First-principles data

## C3H6N8 in P-1, -1% biaxial strain in the (001) plane
r2SCAN+D4 results
calculated Eg: 4.31 eV

## MnFe5In4 in P4/mmm
PBEsol+SOC results
calculated Eg: 0.00 eV

## Hg7Cu in I4/mmm
vdW-DF3-opt2 results
calculated Eg: 0.00 eV

## C2H8ClNOGe in P-1, at 4.5 GPa
r2SCAN+rVV10 results
calculated Eg: 4.49 eV

## CH7N7O4 in Pc, +2.4% biaxial strain in the (001) plane
r2SCAN0 results
calculated Eg: 4.87 eV

## orthorhombic perovskite zinc metagermanate
r²SCAN results
calculated Eg: 2.67 eV

## LaMn2SiN in Cmcm, +1.5% uniaxial strain along [100], other dimensions held
PBEsol results
calculated Eg: 0.00 eV

## HgCd3Se4 in R3m, on the lattice of HgCd3S4
PBEsol+D3(BJ) results
calculated Eg: 0.38 eV